formula  space group  case  theory  remark  lattice thermal conductivity along the most conductive direction at room temperature (BTE, r2SCAN+U) [W/mK]  orientation-averaged κ_ph at room temperature with all elements monoisotopic (Boltzmann transport, r2SCAN with a Hubbard U correction) [W/mK]  r2SCAN+U phonon thermal conductivity in the a direction at room temperature from Boltzmann transport theory [W/mK]  lattice contribution to the thermal conductivity along b at room temperature (Peierls–Boltzmann equation, r2SCAN with a Hubbard U correction) [W/mK]  c-axis lattice thermal conductivity at room temperature from the Boltzmann transport equation with r2SCAN+U [W/mK]
MoLaO3  #62  temperature: 300  r2SCAN+U  without scattering by spins  5.40  5.28  5.29  5.01  5.40